Calculated properties

Task: estimate the RPBE//rev-vdW-DF2 result for C₆H₆_ads on iridium (211) (remark: the same calculation in rev-vdW-DF2 missed its lab check).
Answer: surface binding energy of the adsorbate, Eb (negative if bound) -1.11 eV and energy of formation from CH₄(g) and H₂(g) 5.89 eV

Task: estimate the HSE06+D3(BJ) result for a near-interface O dangling bond bonded to two Hf for a-HfO₂ on 1L-WSe₂ (in the amorphous HfO₂, 1.2 Å away from interface 2) (remark: one site in one model; one charge is only metastable; this method missed its lab check).
Answer: Et − EV (+1/0, ML WSe₂) -0.01 eV, Et − EV (+1/-1, ML WSe₂) -0.35 eV and Et − EV (0/-1, ML WSe₂) -0.69 eV

Task: estimate the scalar-relativistic r2SCAN result for an isolated pair of neutral N and Sc atoms (lowest electronic state found, spin-unrestricted) (remark: the basis may hold a barely bound electron too tightly; spin-contaminated, so the true ground state's may differ).
Answer: number of excess majority-spin electrons at a distance of 0.5 Å 0.00

Q: What does r2SCAN give for V3CP (Cmcm) (r2SCAN structure, axes a < c < b)?
A: The (ρ₀λ)_a, constant mean free path is 10.4 ×10⁻¹⁶ Ω m², the resistivity–mean free path product for transport along b, constant-λ approximation is 20.8 ×10⁻¹⁶ Ω m², the ρλ along the c axis at constant λ is 8.49 ×10⁻¹⁶ Ω m² and the resistivity-mean free path product ρλ in the constant-λ approximation (from the orientationally averaged conductivity) is 11.5 ×10⁻¹⁶ Ω m².

Q: What does PBEsol on HSE06 geometries give for a N(O) center in orthorhombic disilicon dinitride oxide (Si₂N₂O) (Cmc2₁) (charge +1, spin 1, about Cs symmetry, nucleus: Si with 1 O at 1.62 Å and 3 N at 1.71 to 1.74 Å, 3.57 Å from the atom with the most spin, mean of 2 alike) (remark: HSE06, which gave the structure, may spread the hole too far)?
A: The atomic spin population (Voronoi partitioning) is 0.001 electrons.

Task: estimate the harmonic transition-state theory on rev-vdW-DF2 result for the reaction SiI3CH3* → CH3* + SiI3* on Si-terminated PtSi(011) (axes b < a < c) (remark: this method missed its lab check on barriers; a pose with a barely broken bond is lower; only an estimate, as no saddle converged; further bonds break past the saddle).
Answer: log10 of the reverse rate constant in s⁻¹ at 300 °C, per site at unit coverages -11.8

Q: What does HISS give for N on O's site in amorphous InGaZnO4 (at an O site originally bonded to Zn at 1.97 Å, Ga at 2.01 Å, In at 2.11 Å, In at 2.54 Å, Fermi level at the conduction band minimum, against ½N2 and ½O2) (remark: a learned potential made the glass; not checked against measurements, and a related check on crystals missed; a single hole may be bound too weakly; one site in one model)?
A: The energy of formation for charge state 0 is 4.88 eV.

Q: What does r2SCAN+rVV10 give for perovskite SrTiO3 with 1 Na for Sr and 1 F for O in 8 formula units (lowest arrangement found, stress-free, space group Cm) (remark: not checked against measurements)?
A: The O contribution to the valence band maximum is 0.98, the fractional contribution of titanium to the conduction band edge is 0.92 and the fractional contribution of oxygen to the conduction band edge is 0.05.

Task: estimate the ωB97X-D3(BJ) result for gaseous OsF2⁺ (sextet, cation of: osmium difluoride).
Answer: stockholder (Hirshfeld) charge on Os 1.26 e, q_Hirshfeld per F atom -0.13 e, Hirshfeld spin population on the Os atom 4.40 and Hirshfeld spin population ρ_spin of each F 0.30

Q: What does r2SCAN + Boltzmann transport give for fcc-Cu(110) + 1 F adatom/cell (lateral cell area of 108 Å²) (remark: this method missed its lab check)?
A: The diffuse scattering fraction 1 - p (0 for specular scattering) is 0.191, the current-direction-averaged slope of film resistivity versus inverse thickness per surface, thick-film limit is 2.51 μΩ cm nm, the thickness-normalised excess resistivity Δρ·d for one surface of a thick film, current in the [11̄0] direction is 1.75 μΩ cm nm, the thickness-normalised excess resistivity Δρ·d for one surface of a thick film, current in the [001] direction is 3.27 μΩ cm nm, the cross section for diffuse scattering per defect is 8.8 Å² and the added resistivity × thickness versus the clean surface, scaled to one defect per nm² is 1.16 μΩ cm nm.

Q: What does PBE0-D3(BJ)//ωB97X-D3(BJ) give for the reaction B(SH)₂(g) → B(SH)(g) + SH(g) (remark: not checked against measurements)?
A: The D_0 is 3.76 eV.

Q: What does ωB97M-V//r2SCAN+rVV10 give for the etch step (*Si)GeF3 + HF(g) → *SiH + GeF4(g) (HF breaking the last Ge-Si back bond; once the site has reacted with 2 F2; Ge in place of the reacting Si atom) on mono-F-terminated Si(100)-(2×1) (one F bonded to each dimer atom) (lateral cell area of 1.18 nm²) (remark: not checked against measurements)?
A: The adsorption energy of the unreacted molecule (negative = exothermic) is -0.37 eV, the net reaction energy including product desorption, relative to the separated reactants is 0.14 eV, the energy change from the separated reactants to the products as adsorbed, desorption not included is -0.37 eV and the E_des of the gaseous product is 0.50 eV.

Q: What does HSE06 give for wurtzite AlN with Ca on 12.5% of the cation sites and Hf on 12.5% of the cation sites (stress-free, one quasi-random Al36Ca6Hf6N48 cell) (remark: the same calculation in r2SCAN+rVV10 missed its lab check)?
A: The εxx^∞ (x ⊥ c) is 4.59 and the optical dielectric constant along the c-axis is 4.80.

Q: What does r2SCAN+rVV10 give for the reaction Si2H6(g) → Si2H5* + H* (dissociative adsorption) at the two atoms of one dimer (bare Si and bare Si) on clean Si(001)-(2×1) with a single subsurface P dopant atom just under the site (2.36 nm² slab cell)?
A: The zero-point vibrational contribution to the activation energy out of the adsorbed precursor state is -0.03 eV, the zero-point correction to ETS, with the separated reactants as the zero of energy is -0.01 eV, the zero-point correction to E_ads before reaction is 0.02 eV and the zero-point correction to ΔE_rxn, from the separated reactants to the product is 0.05 eV.

Task: estimate the LAK on r2SCAN geometries result for a Ga atom (neighbours O at 1.85, 1.86 and 1.86 Å; nearest metal In at 2.89 Å; 1.96 Å from the defect) with the most spin in its sphere at an O vacancy holding one H (charge 0; as H on metal; the missing O was bonded to 1 In, 2 Ga and 1 Zn; nearest metals In at 1.8 Å, Ga at 2.0 Å, Zn at 2.2 Å, Ga at 2.5 Å and Ga at 3.5 Å) in amorphous In-Ga-Zn-O (In:Ga:Zn = 3:2:1) (remark: not checked against measurements; a learned potential made the glass; it may ionize in a larger cell; the isotropic part lacks core polarization; this form is never the stable one in HSE06).
Answer: isotropic ⁶⁹Ga hyperfine interaction A_iso 1294 MHz, principal value of A(⁶⁹Ga) with the smallest magnitude 1237 MHz, ⁶⁹Ga hyperfine principal value (intermediate in magnitude) 1238 MHz and largest-magnitude ⁶⁹Ga A-tensor principal component 1407 MHz

Q: What does r2SCAN give for an O atom (neighbours In at 2.14 Å (which has 6 O), In at 2.16 Å (4 O), In at 2.21 Å (5 O); 2.85 Å from the defect) at an O vacancy (charge +1; the missing O was bonded to 2 In and 1 Ga; nearest metals In at 2.1 Å, In at 2.3 Å, Ga at 3.3 Å, In at 3.4 Å and In at 3.6 Å) in indium gallium oxide (amorphous, 1 In per 1 Ga) (remark: a learned potential made the glass; it may ionize in a larger cell; this form is never the stable one in HSE06)?
A: The s-channel spin population in the atom's projector augmented-wave sphere is 0.007 electrons and the p-orbital spin population in the atom's PAW sphere is 0.048 electrons.

Q: What does PBEsol ΔSCF on r2SCAN+rVV10 geometries give for a C atom (in CH2O; bonded to 2 H and O, and to O of the surface) of reacted HCHO (turned into CH3O2 (with OH from the slab, on Al)) on a-Al₂O₃ functionalized with OH at 7.2 groups/nm² (adsorbed at a surface density of 0.90 × 10¹⁴ per cm²) (remark: one small patch, and a learned potential made the glass; the surface is metastable, as it has a lower form; other products may be lower)?
A: The C 1s binding energy (referenced to the vacuum level of the adsorbate-free surface, calibrated to one measured line) is 292.54 eV.

Q: What does LC-ωPBE-D3(BJ)/SMD//B3LYP-D4 give for the aqueous reaction H3PO4 + GeF3(OSiH3) → P(O)(OH)2(OGeF3) + SiH3(OH) (undissociated molecules at 1 mol/L in pure water, no explicit solvent) (remark: checked against only a few measurements)?
A: The Gibbs free energy of reaction at 25 °C is 20.0 kJ/mol.

Task: estimate the PBEsol ΔSCF on HSE06 geometries result for an O atom (bonded to 1 W at 1.74 Å and 1 Ga at 2.01 Å with an angle of 140°; bonded to the added W; 6.1 Å into the amorphous InGaZnO4 from the interface) at W on Ga's site with added H (charge +4; 5.9 Å into the amorphous InGaZnO4 from the interface) in a stack of amorphous InGaZnO₄ capped with amorphous SiO₂ (model no. 2) (remark: atoms' shifts narrowly missed their lab check; one small model of the interface; includes a wider rearrangement of the stack).
Answer: O 1s chemical shift from the average binding energy in the bulk-like region of the amorphous InGaZnO₄ in the absence of the defect 1.12 eV, O 1s ΔBE (initial-state part, ref. mean BE inside a-InGaZnO₄ without the defect) 1.19 eV and final-state term in ΔEB(O 1s), taking the interior mean of the defect-free amorphous InGaZnO₄ as zero -0.07 eV

Task: estimate the r2SCAN result for an O atom (bonded to 3 In and 1 Zn; 2.82 Å from the defect) at an O vacancy holding one H (charge +1; as H on metal; the missing O was bonded to 3 In; nearest metals In at 2.1 Å, In at 2.3 Å, In at 2.4 Å, In at 2.9 Å and Zn at 3.2 Å) in amorphous In-Ga-Zn-O (In:Ga:Zn = 10:1:1) (remark: not checked against measurements; a learned potential made the glass; without the cell's charged background, about 0.2 eV higher per unit of positive charge; with the core hole its sign may differ).
Answer: initial-state O 1s core-level binding energy shift relative to the O average in the defect-free film 0.04 eV and ΔEB(O 1s, initial state) with respect to the same site in the defect-free cell 0.04 eV

Task: estimate the HSE06+rVV10 on r2SCAN+rVV10 geometries result for In adatom on porous free-standing graphene lacking one six-atom ring, the 6 dangling-bond edge atoms each capped by one H (remark: not checked against measurements).
Answer: Eb for penetration through the sheet, from the landing site 2.50 eV

Q: What does r2SCAN molecular dynamics give for the recoil ejection of NH from the surface of β-Si₃N₄(0001) slab carrying 6.0 NH₂ and 6.0 NH per square nanometer (11.26 eV center-of-mass recoil of NH along the outward normal, with its N atom 2.35 Å below the highest atom and 2 N-Si bonds to the substrate, cell area 1.50 nm², T = 0 K, one trajectory)?
A: The Δz(NH, t = 4.62 fs) is 0.54 Å, the Δz(NH, t = 10.01 fs) is 1.06 Å, the Δz(NH, t = 16.68 fs) is 1.55 Å, the Δz(NH, t = 25.04 fs) is 2.02 Å, the Δz(NH, t = 35.51 fs) is 2.51 Å and the Δz(NH, t = 50.56 fs) is 3.04 Å.

Task: estimate the PBE0-D3(BJ)//ωB97X-D3(BJ) result for gaseous GaMe2(OMe) (name: methoxodimethylgallium) (remark: not checked against measurements; the ion is at best metastable).
Answer: adiabatic electron affinity (AEA) 0.03 eV and vertical detachment energy of the anion 0.94 eV

Q: What does transition-state theory on rev-vdW-DF2//r2SCAN+rVV10 give for the reaction Ge (adatom) + In (top layer) → Ge (top layer) + In (adatom) (an adatom's exchange into the top layer) on bare InN(101̄0) surface (1.61 nm² slab cell) (remark: not checked against measurements)?
A: The lg(k/s⁻¹) at 400 °C is 7.4, the lg(k/s⁻¹) at 550 °C is 8.3 and the lg(k/s⁻¹) at 700 °C is 8.9.

Task: estimate the HSE06 result for a Ni(Sn) center in tetragonal rutile tin dioxide.
Answer: r_min(Ni–O), charge state q = +2 1.82 Å, Δr(Ni) from the lattice site, q = +2 0.22 Å, r_min(Ni–O), charge state q = +1 1.83 Å, Δr(Ni) from the lattice site, q = +1 0.12 Å, r_min(Ni–O), charge state q = 0 1.92 Å and Δr(Ni) from the lattice site, q = 0 0.00 Å

Q: What does ωB97X-D3(BJ) give for gaseous Ti(OMe)4(OH2) (name: aquatetramethoxotitanium)?
A: The zero-point vibrational energy is 5.261 eV.

Q: What does PBEsol ΔSCF on r2SCAN+rVV10 geometries give for a surface Ru atom (bonded to 9 Ru, and to F of the adsorbate; level with the adsorbate-free surface's top heavy atom; one of 2 alike) beside intact adsorbed SF4 on clean (0001) surface of ruthenium (adsorbed at a surface density of 0.99 × 10¹⁴ per cm²) (remark: its lab check passed, but had no case like this; at best metastable, as a reacted form is lower)?
A: The binding energy Eb of the ruthenium 3d5/2 level with respect to the Fermi energy after calibration to one experimental line is 279.83 eV and the EB(Ru 3d5/2) − EB(substrate Ru 3d5/2) is -0.17 eV.

Q: What does r2SCAN give for 3C-SiC (space group F-43m) with 0.926% of the C atoms replaced by Te (4.5×10²⁰ cm⁻³) (neutral dopants arranged periodically, fixed undoped r2SCAN cell, without spin-orbit interaction) (remark: not checked against measurements)?
A: The M_rms·V_cell for dopant scattering of electrons (q = 1.44 Å⁻¹, states 0.00 eV from Ec) is 240 eV Å³.

Task: estimate the r2SCAN result for a Ga atom (neighbours O at 1.83, 1.84, 1.88 and 1.91 Å; nearest metal Ga at 2.83 Å; 2.77 Å from the defect) at interstitial H (charge +1; as a hydroxyl; nearest metals Ga at 2.4 Å, Ga at 2.5 Å, In at 2.5 Å, Ga at 2.8 Å and Ga at 2.9 Å) in indium gallium oxide (amorphous, 1 In per 5 Ga) (remark: such values missed their lab check; a learned potential made the glass; the sign means little, as η is near 1).
Answer: ⁷¹Ga quadrupole coupling constant (C_Q) 21.2 MHz and quadrupolar asymmetry 0.92

Task: estimate the ωB97X-D3(BJ) result for the transition state for gas-phase ligand exchange between HfCl₄ and SiH₂Cl₂ to give HfHCl₃ and SiHCl₃ (S = 0 pathway, step 1 of 2).
Answer: imaginary frequency magnitude 122 cm⁻¹, additional inter-reactant Hf–Si bond distance 2.96 Å, bond order (Mayer) of the additional Hf···Si bonding interaction between the reactants 0.18, additional inter-reactant Hf–Cl bond distance 2.75 Å, bond order (Mayer) of the additional Hf···Cl bonding interaction between the reactants 0.32 and total Hirshfeld charge of the reactant 1 fragment -0.08 e

Task: estimate the r2SCAN+rVV10 on r2SCAN geometries result for one impact of a neutral 36 eV Ar atom on graphite(0001) (incident along the normal, on a line that passes 0.08 Å from C at the top and 1.36 Å from C at the top, slab at 0 K, at the moment of the greatest force on the projectile) (remark: not checked against measurements; one trajectory, not a mean).
Answer: potential energy U, with U = 0 for the slab at rest and the projectile infinitely far away 18.15 eV

Task: estimate the ωB97X-D3(BJ) result for the transition state of the gas-phase abstraction Ru(EtCp)2 + H → Ru(cyclo[C(CHCH3)CHCHCHCH])(EtCp) + H2 (doublet pathway).
Answer: r_C–H (breaking bond) 1.29 Å, MBO(C–H) for the breaking bond 0.54, forming H-H bond distance 0.99 Å and Mayer bond order for the newly forming hydrogen–hydrogen bond 0.43